Computed values

| formula | space group | method | permittivity at 633 nm (ε1) | permittivity at 633 nm (ε2) |
|---|---|---|---|---|
| Mg2PdAu | P4/mmm | r2SCAN | -14 | 8.4 |
| ZrTa2Ga4 | I4/mmm | r2SCAN | 2.2 | 19 |
| Ag7Zn5In | Imm2 | r2SCAN | -25 | 21 |
| SrCaMg | I4mm | r2SCAN | -8.9 | 5.5 |
| Sc2Pt2Zn | Immm | r2SCAN | 0.41 | 13 |
| La8Bi4AsTe3 | R-3m | r2SCAN+rVV10 | 9.6 | 7.0 |
| Zr3Cu9Al2 | Immm | r2SCAN | -5.0 | 17 |
| YMg3Pt2 | Pmc21 | r2SCAN | -8.4 | 18 |